First-principles data

A gold atom occupying a silicon lattice site (AuSi) (site 1 of 3) in orthorhombic BaSi2 (space group Pnma) (1 out of 32) was studied in r²SCAN+rVV10, where its total spin moment per cell equals 1 Bohr magnetons and its largest atomic spin magnetic moment equals 0.103 Bohr magnetons.
A neutral oxygen-site vacancy (VO) in TaOCl2Br (space group C2/m) (supercell of 30 atoms) was studied in r²SCAN+rVV10, where its total spin moment per cell equals 2 Bohr magnetons and its largest atomic spin magnetic moment equals 0.260 Bohr magnetons.
A cobalt atom occupying a copper lattice site (CoCu) in MnCu2SiSe4 (space group Pmn21) (1 out of 8) was studied in DFT-r2SCAN, where its total spin moment per cell equals 22 Bohr magnetons and its largest atomic spin magnetic moment equals 4.408 Bohr magnetons.
Li substituting for Na (11-fold site) in Na3CoO2 (space group P42/mnm) (1 in 24) was studied in r²SCAN+rVV10, where its total spin moment per cell equals 16 Bohr magnetons and its largest atomic spin magnetic moment equals 1.766 Bohr magnetons.
A neutral nitrogen-site vacancy (VN) (site 1 of 3) in CoLaN3 (space group C2/m) (supercell of 30 atoms) was studied in DFT-PBEsol, where its total spin moment per cell equals 1 Bohr magnetons and its largest atomic spin magnetic moment equals 0.572 Bohr magnetons.
Within DD-r²SCANH, a chromium atom occupying a magnesium lattice site (CrMg) in Al2MgO4 (space group I41/amd) (1 out of 4) is found to have a total spin moment per cell of 4 Bohr magnetons and a largest atomic spin magnetic moment of 3.748 Bohr magnetons.
Au substituting for Si in Mg2SiO4 (space group Fd-3m) (1 in 8) was studied in AM05+U, where its total spin moment per cell equals 3 Bohr magnetons and its largest atomic spin magnetic moment equals 1.064 Bohr magnetons.
Within DFT-HSE06, a neutral Ti vacancy (site 2 of 3) in Ti3VO6 (space group Pm) (30-atom cell) (remark: doubtful) is found to have a total spin moment per cell of 3 Bohr magnetons and a largest atomic spin magnetic moment of 2.149 Bohr magnetons.
A gold atom occupying a mercury lattice site (AuHg) in SnHgK2Se4 (space group I-42m) (1 out of 4) was studied in DFT-PBEsol, where its total spin moment per cell equals 1 Bohr magnetons and its largest atomic spin magnetic moment equals 0.228 Bohr magnetons.
Within DFT-PBEsol, a phosphorus atom occupying an oxygen lattice site (PO) in dolomite-type CoCaC2O6 (1 out of 24) is found to have a total spin moment per cell of 11 Bohr magnetons and a largest atomic spin magnetic moment of 2.568 Bohr magnetons.
Within DFT-r2SCAN, an iridium atom occupying a tungsten lattice site (IrW) in WO3 (space group Pm-3m) (1 out of 8) (remark: doubtful: the moment doesn't fit the electron count, so bands are partly filled on this k-mesh) is found to have a total spin moment per cell of 2.333 Bohr magnetons and a largest atomic spin magnetic moment of 0.875 Bohr magnetons.
An arsenic atom occupying a sulfur lattice site (AsS) (site 5 of 6) in NaP2SbS6 (space group P21) (1 out of 24) was studied in vdW-DF-cx, where its total spin moment per cell equals 1 Bohr magnetons and its largest atomic spin magnetic moment equals 0.608 Bohr magnetons.
Within r²SCAN+rVV10, Ni substituting for Pd (10-fold site) in CaPd12 (space group P6/mmm) (1 in 36) (remark: doubtful) is found to have a total spin moment per cell of 3.841 Bohr magnetons.
An aluminum atom occupying a lead lattice site (AlPb) in PtPbNi2O6 (space group R3) (1 out of 4) was studied in HISS, where its total spin moment per cell equals 1 Bohr magnetons and its largest atomic spin magnetic moment equals 1.751 Bohr magnetons.
An arsenic atom occupying a sulfur lattice site (AsS) (next to 2 Hg and 4 Mg) in HgMg3S4 (space group Cmmm) (1 out of 16) was studied in optPBE-vdW (remark: doubtful), where its total spin moment per cell equals 0.241 Bohr magnetons and its largest atomic spin magnetic moment equals 0.038 Bohr magnetons.
Within DFT-PBEsol, a silicon atom occupying a boron lattice site (SiB) (site 2 of 4) in AlGa3B4N8 (space group P3m1) (with 8.33% silicon) (remark: doubtful: the moment doesn't fit the electron count, so bands are partly filled on this k-mesh) is found to have a total spin moment per cell of 0.751 Bohr magnetons and a largest atomic spin magnetic moment of 0.032 Bohr magnetons.